Computed values

Compound; Symmetry; System; Functional; Remark; Result
Sr6Ga2Sn; Immm; -; r2SCAN meta-GGA; -; resistivity–mean free path product along the worst axis 120 ×10⁻¹⁶ Ω m²
Zr2Mn2C3; C2/m; -; r2SCAN + SOC; -; "orbital moment of Mn with magnetisation in the [0.47 0 1] direction 0.011 μ_B; m_orb(Mn) for M ∥ b 0.009 μ_B"
V on Ga2AsP (001); -; -; r2SCAN meta-GGA; -; interface energy E_int -0.07 J m⁻²
AgZn3InS5; P1; substitutional manganese impurity at the zinc site (Mn_Zn), 1a position (0.5, 0.94, 0.79), optimal growth conditions for forming this defect; r2SCAN with HSE06 band edges; -; formation energy with the Fermi level at midgap 0.04 eV
Rb2Hg2SnBr8; C2/m; -; r2SCAN+rVV10; -; "V_zz(Hg) -45.0 ×10²¹ V/m²; η_Q(Hg) 0.16"
BiSiSe3; R-3; substitutional bromine impurity at the selenium site (Br_Se); HSE06 hybrid DFT; -; "transition level ε(+/-) measured from the VBM 0.84 eV; transition level ε(+/-) measured down from the CBM 0.46 eV"
film of tetragonal Cu2ZnGeTe4 (001) on orthorhombic Sb2Se3 (100); -; -; r2SCAN+rVV10; -; potential step due to the interface dipole 0.76 eV
Bi14Mo5O36; C2; substitutional vanadium impurity at the molybdenum site, 4c site at fractional coordinates (0.16, 0.52, 0.9), growth optimized for forming this defect; r2SCAN with HSE06 band edges; further charges may be stable; "formation energy at the VBM for charge state +2 0.25 eV; formation energy at the VBM for charge state -1 2.03 eV"
Pt2InSn; P-6m2; -; r2SCAN meta-GGA; -; "V_zz(Pt) -30.3 ×10²¹ V/m²; η_Q(Pt) 0.00"
SrTiO3; P4mm; interstitial titanium (Ti_i); r2SCAN with HSE06 band edges; "further charges may be stable; By its imaginary polar vibration the perfect crystal would distort at 0 K, and these numbers are for the undistorted form"; transition level ε(4+/3+) measured down from the CBM 0.73 eV
Ti3Mn3Ge2Si; P-62m; -; r2SCAN + SOC; -; "magnetocrystalline anisotropy constant -0.0059 MJ/m³; E_MAE -0.0016 meV per magnetic atom"
FeAs4; C2/m; conduction-band electrons; HSE06 + SOC; -; "S at carrier concentration 1e+18 cm⁻³ and T = 900 K -245 μV K⁻¹; S at carrier concentration 1e+19 cm⁻³ and T = 900 K -441 μV K⁻¹; S at carrier concentration 1e+20 cm⁻³ and T = 900 K -266 μV K⁻¹; S at carrier concentration 1e+21 cm⁻³ and T = 900 K -114 μV K⁻¹"
GeSiSe3; C2/m; conduction-band electrons; r2SCAN + SOC; The undoped crystal's own electrons and holes change the coefficient by 10 μV/K or more up to 10¹⁸ per cm³ at 900 K, and the second set's often at heavier doping and lower temperature too. Those values hang on the gap, and on giving electrons and holes the same relaxation time. r2SCAN usually makes a gap too narrow. HSE06 gives these bands a gap of 1.55 eV; "peak thermoelectric power factor per relaxation time at room temperature 7.6 ×10¹⁰ W/(m K² s); peak thermoelectric power factor per relaxation time at 600 K 26 ×10¹⁰ W/(m K² s); peak thermoelectric power factor per relaxation time at 900 K 47 ×10¹⁰ W/(m K² s)"
NbTcO4; I4_1md; -; r2SCAN + SOC; -; "magnetocrystalline anisotropy constant 2.18 MJ/m³; E_MAE 0.92 meV per magnetic atom"
Sr2Ir2Al; C2/c; -; r2SCAN meta-GGA; -; "V_zz(Ir) -29.9 ×10²¹ V/m²; η_Q(Ir) 0.26"
CeCu2Al5; Immm; -; r2SCAN meta-GGA; -; "imaginary part of the dielectric constant due to interband transitions at 0.5 eV 59; imaginary part of the dielectric constant due to interband transitions at 0.75 eV 49; imaginary part of the dielectric constant due to interband transitions at 1 eV 39; imaginary part of the dielectric constant due to interband transitions at 1.25 eV 33; imaginary part of the dielectric constant due to interband transitions at 1.5 eV 30; imaginary part of the dielectric constant due to interband transitions at 2 eV 33"
Ag2MnTeO6; R3; T/K = 600; r2SCAN+U; -; median velocity of the phonons responsible for heat conduction 2.3 km s⁻¹
tetragonal AgInSe2 (101)/cubic TlCl (110); -; -; r2SCAN+rVV10 with HSE06 band edges; this method missed its lab check; conduction band offset of AgInSe2 with respect to TlCl -0.35 eV
amorphous Sr0.8Si0.2O1.2 on 4H-SiC; -; -; r2SCAN with hybrid band edges; "a learned potential made the glass; this method failed a lab check: barrier for electrons"; ΔE_c (Sr0.8Si0.2O1.2 minus 4H-SiC) -0.045 eV
Ga7BN8; Cm; interstitial gallium (Ga_i); r2SCAN with HSE06 band edges; further charges may be stable; transition level ε(2+/+) measured down from the CBM 0.27 eV
Hf2CuGe4; Cmcm; holes; r2SCAN + SOC; The undoped crystal's own electrons and holes change the coefficient by 10 μV/K or more up to 10²¹ per cm³ at 300 K, up to 10²¹ at 600 K and up to 10²¹ at 900 K, and the second set's often at heavier doping and lower temperature too. Those values hang on the overlap, and on giving electrons and holes the same relaxation time; "peak thermoelectric power factor per relaxation time at room temperature 0.88 ×10¹⁰ W/(m K² s); peak thermoelectric power factor per relaxation time at 600 K 1.9 ×10¹⁰ W/(m K² s); peak thermoelectric power factor per relaxation time at 900 K 3.1 ×10¹⁰ W/(m K² s)"
TaFe2Ni9; P4/mmm; -; r2SCAN + SOC; -; "orbital moment μ_L of Fe for spins parallel to the c axis 0.056 μ_B; μ_orb of Fe (spins ∥ a) 0.056 μ_B"
Sc4Ir2In5; P2/m; -; r2SCAN meta-GGA; -; "V_zz(Ir) 23.3 ×10²¹ V/m²; η_Q(Ir) 0.12; Ir NQCC (absolute value) 460 MHz; maximum iridium nuclear quadrupole resonance (NQR) frequency 231 MHz"
Bi2Ge2Se5; P-3m1; holes; HSE06 + SOC; -; "peak thermoelectric power factor per relaxation time at room temperature 27 ×10¹⁰ W/(m K² s); peak thermoelectric power factor per relaxation time at 600 K 62 ×10¹⁰ W/(m K² s); peak thermoelectric power factor per relaxation time at 900 K 80 ×10¹⁰ W/(m K² s)"
tetragonal scheelite BiVO4; -; interstitial oxygen (O_i), at the allowed chemical potentials that minimize its formation energy; r2SCAN with HSE06 band edges; further charges may be stable; "formation energy at the VBM for charge state +2 0.96 eV; formation energy at the VBM for charge state -1 4.69 eV"
CoIrCuGe; F-43m; 193Ir Mössbauer spectrum; r2SCAN meta-GGA; -; "quadrupole splitting ΔE_Q of Ir 0.19 mm/s; V_zz(Ir) 1.24 ×10²¹ V/m²; η_Q(Ir) 0.00"
MoMnRh14; P4/mmm; -; r2SCAN meta-GGA; -; "Mn NQCC (absolute value) 6.20 MHz; maximum manganese nuclear quadrupole resonance (NQR) frequency 1.86 MHz"
Ca2NbO4; Pbam; -; r2SCAN meta-GGA; -; energy offset between the first and second valence bands 0.00 eV
tetragonal TlSe; I4/mcm; -; HSE06 + SOC; -; thermoelectric power of the undoped crystal parallel to the a axis at room temperature -93 μV K⁻¹
BaSm2PtO5; P4/mbm; barium on the platinum site (Ba_Pt), at the allowed chemical potentials that minimize its formation energy; r2SCAN with HSE06 band edges; -; formation energy at the VBM for charge state 0 3.12 eV
RbHg2S2Br; P2_1/m; -; r2SCAN+rVV10; -; "V_zz(Hg) -70.1 ×10²¹ V/m²; η_Q(Hg) 0.16"
Sc4CoPd2; R-3m; -; r2SCAN meta-GGA; -; mean spins by Hirshfeld partitioning (Co) 1.15 μB